Relaxed structures from a DFT study of these cases:
- the reaction Ga* + Cl* + HBr(g) → GaBr* + HCl(g) at a top Ga atom (originally bonded to 3 N and 2 Cl) on GaN(0001), with three Cl for every four top Ga atoms
- a top Ga atom (originally bonded to 3 N and 2 Cl) carrying 1 Br (the surface has 1 Cl fewer) on GaN(0001), with three Cl for every four top Ga atoms

They can include metastable forms and reference structures, such as a clean host or a free molecule. Learned potentials proposed many of the starting structures, and made any amorphous part.

A slab (BrCl8Ga48H9N48), relaxed in r2SCAN+rVV10 with the first 57 atoms held:
114
Lattice="11.0056 0 0 -5.5028 9.5311 0 0 0 32.5" pbc="T T F"
H 1.829 0.009 6
H -0.906 1.589 6
H 1.829 3.167 6
H 7.332 3.187 6
H 4.597 4.766 6
H 7.332 6.345 6
H 1.829 6.364 6
H -0.906 7.943 6
H 1.829 9.522 6
N 7.339 0.003 7.02
N 4.586 1.589 6.954
N 10.085 1.589 7.02
N 1.836 3.18 7.02
N 7.339 3.174 7.02
N -0.917 4.766 6.954
N 4.582 4.766 7.02
N -3.667 6.357 7.02
N 1.836 6.351 7.02
N -0.921 7.943 7.02
N 4.586 7.943 6.954
N -3.667 9.528 7.02
Ga 3.708 0.068 7.603
Ga 0.917 1.589 7.639
Ga 6.341 1.589 7.603
Ga 3.708 3.109 7.603
Ga -1.795 3.245 7.603
Ga 0.838 4.766 7.603
Ga 6.42 4.766 7.639
Ga -1.795 6.286 7.603
Ga 3.708 6.422 7.603
Ga 0.917 7.943 7.639
Ga 6.341 7.943 7.603
Ga 3.708 9.463 7.603
N 3.668 0 9.56
N 9.171 0 9.56
N 0.917 1.589 9.56
N 6.42 1.589 9.56
N -1.834 3.177 9.56
N 3.668 3.177 9.56
N 0.917 4.766 9.56
N 6.42 4.766 9.56
N -1.834 6.354 9.56
N 3.668 6.354 9.56
N -4.586 7.943 9.56
N 0.917 7.943 9.56
Ga 1.834 0 10.198
Ga 7.337 0 10.198
Ga -0.917 1.589 10.198
Ga 4.586 1.589 10.198
Ga 1.834 3.177 10.198
Ga 7.337 3.177 10.198
Ga -0.917 4.766 10.198
Ga 4.586 4.766 10.198
Ga -3.669 6.354 10.198
Ga 1.834 6.354 10.198
Ga -0.917 7.943 10.198
Ga 4.586 7.943 10.198
N 1.844 0.002 12.142
N 4.583 1.619 12.129
N 10.086 1.576 12.141
N 1.8 3.161 12.145
N 7.364 3.169 12.132
N -0.914 4.8 12.148
N 4.6 4.767 12.144
N 1.863 6.338 12.148
N 7.329 6.342 12.145
N -0.922 7.95 12.139
N 4.58 7.952 12.148
N 1.808 9.511 12.131
Ga 3.688 0.027 12.772
Ga 9.138 0.001 12.782
Ga 0.901 1.561 12.819
Ga 6.42 1.59 12.753
Ga -1.796 3.19 12.776
Ga 3.636 3.199 12.769
Ga 6.435 4.737 12.791
Ga 0.917 4.768 12.809
Ga -1.85 6.38 12.815
Ga 3.701 6.353 12.819
Ga -4.585 7.943 12.776
Ga 0.91 7.905 12.781
N 3.717 0.09 14.713
N 6.42 1.592 14.688
N -1.744 3.201 14.707
N 3.596 3.231 14.698
N 6.474 4.682 14.739
N -4.581 7.944 14.705
N 0.893 7.856 14.711
N 3.564 9.523 14.728
N 0.874 1.514 14.783
N 0.919 4.77 14.759
N -1.875 6.429 14.782
N 3.756 6.35 14.794
Ga 4.601 1.696 15.33
Ga 7.431 3.105 15.341
Ga 1.726 9.491 15.341
Ga 1.773 3.15 15.401
Ga 4.652 4.725 15.441
Ga -0.913 4.827 15.406
Ga 1.883 6.324 15.412
Ga 7.286 6.346 15.398
Ga -0.933 8.026 15.44
Ga 4.611 7.997 15.392
Ga -3.628 9.489 15.387
Ga 10.025 1.534 15.454
Cl 8.325 2.219 17.267
Cl 6.192 6.096 17.344
Cl -2.717 8.678 17.309
Cl 0.542 9.178 17.274
Cl 4.942 9.215 17.297
Br 4.885 2.98 17.41
Cl 1.398 2.803 17.517
Cl -1.085 5.294 17.523
Cl 2.357 6.268 17.533

A slab (BrCl8Ga48H9N48), relaxed in r2SCAN+rVV10 with the first 57 atoms held:
114
Lattice="11.0056 0 0 -5.5028 9.5311 0 0 0 32.5" pbc="T T F"
H 1.829 0.009 6
H -0.906 1.589 6
H 1.829 3.167 6
H 7.332 3.187 6
H 4.597 4.766 6
H 7.332 6.345 6
H 1.829 6.364 6
H -0.906 7.943 6
H 1.829 9.522 6
N 7.339 0.003 7.02
N 4.586 1.589 6.954
N 10.085 1.589 7.02
N 1.836 3.18 7.02
N 7.339 3.174 7.02
N -0.917 4.766 6.954
N 4.582 4.766 7.02
N -3.667 6.357 7.02
N 1.836 6.351 7.02
N -0.921 7.943 7.02
N 4.586 7.943 6.954
N -3.667 9.528 7.02
Ga 3.708 0.068 7.603
Ga 0.917 1.589 7.639
Ga 6.341 1.589 7.603
Ga 3.708 3.109 7.603
Ga -1.795 3.245 7.603
Ga 0.838 4.766 7.603
Ga 6.42 4.766 7.639
Ga -1.795 6.286 7.603
Ga 3.708 6.422 7.603
Ga 0.917 7.943 7.639
Ga 6.341 7.943 7.603
Ga 3.708 9.463 7.603
N 3.668 0 9.56
N 9.171 0 9.56
N 0.917 1.589 9.56
N 6.42 1.589 9.56
N -1.834 3.177 9.56
N 3.668 3.177 9.56
N 0.917 4.766 9.56
N 6.42 4.766 9.56
N -1.834 6.354 9.56
N 3.668 6.354 9.56
N -4.586 7.943 9.56
N 0.917 7.943 9.56
Ga 1.834 0 10.198
Ga 7.337 0 10.198
Ga -0.917 1.589 10.198
Ga 4.586 1.589 10.198
Ga 1.834 3.177 10.198
Ga 7.337 3.177 10.198
Ga -0.917 4.766 10.198
Ga 4.586 4.766 10.198
Ga -3.669 6.354 10.198
Ga 1.834 6.354 10.198
Ga -0.917 7.943 10.198
Ga 4.586 7.943 10.198
N 1.851 0.032 12.134
N 7.327 0.003 12.143
N 4.594 1.584 12.145
N 10.075 1.559 12.144
N 1.823 3.18 12.141
N 7.352 3.209 12.134
N 4.57 4.737 12.144
N -0.91 4.759 12.142
N 1.849 6.387 12.134
N 7.327 6.356 12.14
N -0.931 7.915 12.147
N 4.596 7.936 12.145
Ga 0.897 1.597 12.794
Ga 6.438 1.621 12.762
Ga 3.648 3.146 12.809
Ga -1.815 3.164 12.787
Ga 0.933 4.798 12.759
Ga 6.399 4.776 12.794
Ga -1.853 6.321 12.808
Ga 3.686 6.342 12.789
Ga -4.564 7.973 12.761
Ga 0.898 7.953 12.798
Ga -1.815 9.521 12.792
Ga 3.652 9.498 12.808
N 0.865 1.609 14.735
N 6.469 1.674 14.689
N -1.789 3.139 14.73
N 6.363 4.788 14.735
N 0.96 4.851 14.682
N 3.71 6.32 14.734
N -4.529 8.024 14.685
N 0.868 7.967 14.743
N -1.788 9.501 14.739
N 3.611 3.092 14.779
N -1.884 6.264 14.775
N 3.623 9.439 14.779
Ga 7.269 0.025 15.402
Ga 1.878 0.074 15.37
Ga 4.641 1.543 15.401
Ga 10.051 1.521 15.426
Ga 1.75 3.203 15.392
Ga 7.383 3.257 15.361
Ga -0.863 4.707 15.399
Ga 4.543 4.701 15.427
Ga 1.874 6.424 15.371
Ga 7.263 6.372 15.407
Ga -0.957 7.876 15.423
Ga 4.652 7.883 15.388
Cl 0.405 3.84 17.268
Cl 5.864 7.039 17.27
Br 5.922 0.735 17.432
Cl 2.257 0.779 17.418
Cl 7.856 4.079 17.368
Cl 2.271 7.085 17.428
Cl 9.715 0.984 17.518
Cl 4.251 4.137 17.519
Cl -1.307 7.319 17.511

A slab (BrCl8Ga48H9N48), relaxed in r2SCAN+rVV10 with the first 57 atoms held:
114
Lattice="11.0056 0 0 -5.5028 9.5311 0 0 0 32.5" pbc="T T F"
H 1.829 0.009 6
H -0.906 1.589 6
H 1.829 3.167 6
H 7.332 3.187 6
H 4.597 4.766 6
H 7.332 6.345 6
H 1.829 6.364 6
H -0.906 7.943 6
H 1.829 9.522 6
N 7.339 0.003 7.02
N 4.586 1.589 6.954
N 10.085 1.589 7.02
N 1.836 3.18 7.02
N 7.339 3.174 7.02
N -0.917 4.766 6.954
N 4.582 4.766 7.02
N -3.667 6.357 7.02
N 1.836 6.351 7.02
N -0.921 7.943 7.02
N 4.586 7.943 6.954
N -3.667 9.528 7.02
Ga 3.708 0.068 7.603
Ga 0.917 1.589 7.639
Ga 6.341 1.589 7.603
Ga 3.708 3.109 7.603
Ga -1.795 3.245 7.603
Ga 0.838 4.766 7.603
Ga 6.42 4.766 7.639
Ga -1.795 6.286 7.603
Ga 3.708 6.422 7.603
Ga 0.917 7.943 7.639
Ga 6.341 7.943 7.603
Ga 3.708 9.463 7.603
N 3.668 0 9.56
N 9.171 0 9.56
N 0.917 1.589 9.56
N 6.42 1.589 9.56
N -1.834 3.177 9.56
N 3.668 3.177 9.56
N 0.917 4.766 9.56
N 6.42 4.766 9.56
N -1.834 6.354 9.56
N 3.668 6.354 9.56
N -4.586 7.943 9.56
N 0.917 7.943 9.56
Ga 1.834 0 10.198
Ga 7.337 0 10.198
Ga -0.917 1.589 10.198
Ga 4.586 1.589 10.198
Ga 1.834 3.177 10.198
Ga 7.337 3.177 10.198
Ga -0.917 4.766 10.198
Ga 4.586 4.766 10.198
Ga -3.669 6.354 10.198
Ga 1.834 6.354 10.198
Ga -0.917 7.943 10.198
Ga 4.586 7.943 10.198
N 4.578 1.597 12.147
N 10.083 1.592 12.141
N 1.803 3.159 12.132
N 7.352 3.175 12.141
N -0.917 4.795 12.128
N 4.585 4.753 12.145
N 1.868 6.347 12.135
N 7.303 6.344 12.138
N -0.901 7.946 12.138
N -3.643 9.517 12.147
N 1.823 9.522 12.145
N 4.584 7.969 12.156
Ga 9.152 0.023 12.816
Ga 0.907 1.552 12.785
Ga 6.417 1.591 12.775
Ga -1.808 3.204 12.775
Ga 3.631 3.175 12.774
Ga 6.414 4.741 12.804
Ga 0.919 4.774 12.76
Ga -1.864 6.377 12.758
Ga 3.707 6.36 12.8
Ga -4.588 7.947 12.809
Ga 0.932 7.913 12.791
Ga -1.805 9.528 12.816
N 0.889 1.506 14.718
N 6.414 1.6 14.712
N 3.559 3.168 14.718
N -1.773 3.267 14.719
N 0.921 4.784 14.692
N -1.904 6.414 14.676
N 0.969 7.861 14.731
N 9.119 0.067 14.781
N 6.409 4.696 14.761
N 3.767 6.356 14.753
N -4.586 7.953 14.757
N -1.753 9.523 14.786
Ga 1.717 3.147 15.336
Ga -0.897 4.889 15.334
Ga 4.596 1.636 15.392
Ga 7.395 3.138 15.371
Ga 4.569 4.693 15.418
Ga 1.919 6.297 15.388
Ga 7.29 6.337 15.388
Ga -0.85 7.897 15.438
Ga 4.594 8.003 15.424
Ga -3.622 9.505 15.415
Ga 1.768 9.523 15.389
Ga -0.934 1.66 15.45
Cl 8.267 2.301 17.304
Cl 0.534 2.896 17.271
Cl -0.7 6.17 17.258
Cl 0.583 9.27 17.31
Br 4.848 3.061 17.424
Cl 2.554 5.726 17.421
Cl 6.934 6.037 17.511
Cl 4.508 8.606 17.515
Cl -3.119 9.509 17.531

A slab (BrCl8Ga48H9N48), relaxed in r2SCAN+rVV10 with the first 57 atoms held:
114
Lattice="11.0056 0 0 -5.5028 9.5311 0 0 0 32.5" pbc="T T F"
H 1.829 0.009 6
H -0.906 1.589 6
H 1.829 3.167 6
H 7.332 3.187 6
H 4.597 4.766 6
H 7.332 6.345 6
H 1.829 6.364 6
H -0.906 7.943 6
H 1.829 9.522 6
N 7.339 0.003 7.02
N 4.586 1.589 6.954
N 10.085 1.589 7.02
N 1.836 3.18 7.02
N 7.339 3.174 7.02
N -0.917 4.766 6.954
N 4.582 4.766 7.02
N -3.667 6.357 7.02
N 1.836 6.351 7.02
N -0.921 7.943 7.02
N 4.586 7.943 6.954
N -3.667 9.528 7.02
Ga 3.708 0.068 7.603
Ga 0.917 1.589 7.639
Ga 6.341 1.589 7.603
Ga 3.708 3.109 7.603
Ga -1.795 3.245 7.603
Ga 0.838 4.766 7.603
Ga 6.42 4.766 7.639
Ga -1.795 6.286 7.603
Ga 3.708 6.422 7.603
Ga 0.917 7.943 7.639
Ga 6.341 7.943 7.603
Ga 3.708 9.463 7.603
N 3.668 0 9.56
N 9.171 0 9.56
N 0.917 1.589 9.56
N 6.42 1.589 9.56
N -1.834 3.177 9.56
N 3.668 3.177 9.56
N 0.917 4.766 9.56
N 6.42 4.766 9.56
N -1.834 6.354 9.56
N 3.668 6.354 9.56
N -4.586 7.943 9.56
N 0.917 7.943 9.56
Ga 1.834 0 10.198
Ga 7.337 0 10.198
Ga -0.917 1.589 10.198
Ga 4.586 1.589 10.198
Ga 1.834 3.177 10.198
Ga 7.337 3.177 10.198
Ga -0.917 4.766 10.198
Ga 4.586 4.766 10.198
Ga -3.669 6.354 10.198
Ga 1.834 6.354 10.198
Ga -0.917 7.943 10.198
Ga 4.586 7.943 10.198
N -0.916 1.618 12.13
N 4.58 1.577 12.146
N 1.86 3.162 12.127
N 7.304 3.162 12.147
N -0.908 4.768 12.141
N 4.593 4.801 12.145
N -3.642 6.333 12.148
N 1.827 6.347 12.142
N -0.92 7.953 12.146
N 4.578 7.953 12.143
N -3.692 9.513 12.133
N 1.844 9.529 12.146
Ga 3.636 0.001 12.787
Ga 9.19 0.029 12.781
Ga 0.92 1.587 12.759
Ga 6.402 1.561 12.819
Ga 3.703 3.195 12.768
Ga 9.142 3.201 12.772
Ga 0.93 4.737 12.772
Ga 6.423 4.765 12.815
Ga -1.803 6.354 12.817
Ga 3.653 6.382 12.813
Ga 0.917 7.942 12.783
Ga 6.411 7.903 12.779
N 9.216 0.096 14.726
N 0.922 1.588 14.692
N 3.749 3.216 14.696
N 9.106 3.236 14.701
N 0.969 4.68 14.713
N 0.918 7.939 14.71
N 6.395 7.852 14.711
N -1.933 9.525 14.737
N 6.372 1.515 14.795
N 6.425 4.762 14.763
N -1.748 6.35 14.786
N 3.625 6.427 14.778
Ga -0.897 1.702 15.337
Ga 1.919 3.114 15.335
Ga -3.775 9.485 15.344
Ga 4.515 1.554 15.435
Ga 7.287 3.149 15.411
Ga -0.84 4.73 15.433
Ga 4.593 4.833 15.399
Ga -3.617 6.32 15.413
Ga 1.78 6.339 15.389
Ga -0.898 7.99 15.401
Ga 1.869 9.484 15.396
Ga 4.567 8.023 15.451
Cl -0.569 2.915 17.261
Cl 0.669 5.963 17.324
Cl 2.776 8.601 17.299
Cl -0.567 9.055 17.348
Cl -4.977 9.173 17.272
Br 2.905 2.228 17.411
Cl 7.018 2.764 17.533
Cl 4.497 5.341 17.514
Cl -3.118 6.24 17.527
